Calculated properties

Q: What does RPBE + defect scattering theory give for the C_Zr-derived rearranged defect in dizirconium silicide (Zr2Si) (I4/mcm) (remark: not checked against measurements; a host atom left its site as it relaxed)?
A: The Δρ_0,avg/c in the dilute limit is 55.7 μΩ cm per at.%.

Task: estimate the r2SCAN + defect scattering theory result for C_i–V_Ti in titanium monosilicide (TiSi) (Pnma) (remark: not checked against measurements; only the initial slope, as a whole at.% may add far less; only metastable, as the same atoms are lower as a pair).
Answer: Δρ_0,avg/c in the dilute limit 87.8 μΩ cm per at.%, a-axis residual resistivity per atomic percent in the dilute limit 91.5 μΩ cm per at.%, Δρ_0,b/c in the dilute limit 87.3 μΩ cm per at.% and c-axis residual resistivity per atomic percent in the dilute limit 84.6 μΩ cm per at.%

Q: What does r2SCAN + defect scattering theory give for C_i–V_Cu in copper (Cu) (Fm-3m)?
A: The Δρ_0/c in the dilute limit is 8.51 μΩ cm per at.%.

Q: What does r2SCAN + defect scattering theory give for the point defect N_i in platinum dialuminide (PtAl2) (Fm-3m) (forcing a single Pt atom off its regular site) (remark: not checked against measurements; less reliable, as a host atom has left its site)?
A: The Δρ_0/c in the dilute limit is 18.4 μΩ cm per at.%.

Q: What does PBEsol + defect scattering theory give for a single additional Ca atom in Al2Ca (Fd-3m) (kick-out configuration on an Al site) (remark: not checked against measurements; less reliable, as a host atom has left its site)?
A: The Δρ_0/c in the dilute limit is 24.9 μΩ cm per at.%.

Q: What does r2SCAN + defect scattering theory give for interstitial O next to a vacancy of Cu in CuAl2 (I4/mcm) (remark: not checked against measurements)?
A: The Δρ_0,avg/c in the dilute limit is 11.6 μΩ cm per at.%, the a-axis residual resistivity per atomic percent in the dilute limit is 12.5 μΩ cm per at.% and the c-axis residual resistivity per atomic percent in the dilute limit is 9.94 μΩ cm per at.%.

Q: What does LAK + defect scattering theory give for O_i–V_Al in Ni2Al3 (P-3m1) (Al(2d) vacancy) (remark: not checked against measurements; only metastable, as the same atoms are lower as a pair)?
A: The Δρ_0,avg/c in the dilute limit is 33.0 μΩ cm per at.%.

Q: What does LAK + defect scattering theory give for N_i–V_Si in lanthanum disilicide (LaSi2) (I4_1/amd) (in a hole beside the vacant site) (remark: not checked against measurements)?
A: The Δρ_0,avg/c in the dilute limit is 31.4 μΩ cm per at.%.